Computed values

Y3(BO3)S3 (P-1, no. 2), T = 300 K
functional: r2SCAN meta-GGA
phononic part of the thermal conductivity: 3.2 W/(m·K)
isotopically pure lattice thermal conductivity: 3.2 W/(m·K)
lattice contribution to the thermal conductivity with 100 nm grains: 2.3 W/(m·K)
phonon thermal diffusivity: 1.6 mm²/s
C_V: 1.98 MJ/(m³ K)
heat-capacity-weighted anharmonic phonon linewidth as a percentage of frequency: 2.1

HfFeIrAl (F-43m), at 300 K
functional: r2SCAN meta-GGA
heat-carrier mean free path (median): 110 nm
v_median of heat-carrying phonons: 2.8 km/s
median relaxation time τ of the heat carriers: 38 ps

KCdSb (P4/nmm, no. 129), p-type carriers
functional: r2SCAN + SOC
remark: The undoped crystal's own electrons and holes change the coefficient by 10 μV/K or more up to 10²⁰ per cm³ at 300 K, up to 10²⁰ at 600 K and up to 10²⁰ at 900 K, and the second set's often at heavier doping and lower temperature too. Those values, of which some even have their sign reversed, hang on the gap, and on giving electrons and holes the same relaxation time. r2SCAN usually makes a gap too narrow. HSE06 gives these bands a gap of 0.14 eV
thermoelectric power at 300 K and a carrier density of 1e+18 cm⁻³: -36 uV/K
thermoelectric power at 300 K and a carrier density of 1e+19 cm⁻³: -20 uV/K
thermoelectric power at 300 K and a carrier density of 1e+20 cm⁻³: 64 uV/K
thermoelectric power at 300 K and a carrier density of 1e+21 cm⁻³: 36 uV/K

delta-Gd2Si2O7 (Pnma, no. 62)
functional: r2SCAN meta-GGA
square root of the per-axis mean-square displacement (MSD) of Gd at 298 K: 0.070 Å
square root of the per-axis mean-square displacement (MSD) of Si at 298 K: 0.065 Å
square root of the per-axis mean-square displacement (MSD) of O at 298 K: 0.087 Å

Sr2Bi2O5 (Ima2, no. 46)
functional: r2SCAN meta-GGA
powder SHG coefficient: 2.87 pm/V
maximum SHG coefficient d for parallel pump and harmonic polarizations: 4.56 pm/V
nonlinear optical Miller delta δ_M: 0.050 pm/V

protoenstatite (MgSiO3), T = 600 K
functional: r2SCAN meta-GGA
phononic part of the thermal conductivity: 3.2 W/(m·K)
isotopically pure lattice thermal conductivity: 3.3 W/(m·K)
lattice contribution to the thermal conductivity with 100 nm grains: 3.0 W/(m·K)
phonon thermal diffusivity: 0.96 mm²/s
C_V: 3.35 MJ/(m³ K)
heat-capacity-weighted anharmonic phonon linewidth as a percentage of frequency: 3.6

ZnNiAl4O8 (R3m, no. 160), T = 300 K
functional: r2SCAN+U
a-axis lattice thermal conductivity of a single 100 nm grain: 4.7 W/(m·K)
lattice contribution to the thermal conductivity along b within one grain of size 100 nm: 4.7 W/(m·K)
lattice contribution to the thermal conductivity along c within one grain of size 100 nm: 3.8 W/(m·K)

MgMnTeO6 (P-31c), at 600 K
functional: r2SCAN+U
phononic part of the thermal conductivity: 6.1 W/(m·K)
isotopically pure lattice thermal conductivity: 6.2 W/(m·K)
lattice contribution to the thermal conductivity with 100 nm grains: 4.7 W/(m·K)
phonon thermal diffusivity: 1.8 mm²/s
C_V: 3.48 MJ/(m³ K)
heat-capacity-weighted anharmonic phonon linewidth as a percentage of frequency: 2.3